r2SCAN predicts that tetragonal Ga3Al2N5 [I-4m2] (remark: without LO-TO splitting) has an ω_max(Γ) of 801 cm⁻¹.
PBEsol predicts that trigonal Zr2Cu4ZnAl [P-3m1] has an elastic modulus C33 of 251.1 GPa, an elastic modulus C44 of 53.30 GPa, a νH of 0.304, an isotropic aggregate VP of 5.506 km s⁻¹, a S-wave velocity of the polycrystalline material of 2.922 km s⁻¹ and a Debye temperature derived from elastic moduli of 395.1 K.
optB88-vdW predicts that rhombohedral Na4BaP2 [R-3m] has an atomic volume of 25 Å³ per atom.
PBEsol predicts that cubic Co2RuSn [Fm-3m] has a near-Fermi-level density of states (DOS, window half-width ≈ 0.2 eV) of 1.397 states/eV per atom, a ⟨vF⟩ of 2.209 10⁵ m/s, a near-EF spin polarization of -63.98 % and a maximum local spin moment of 1.460 μ_B.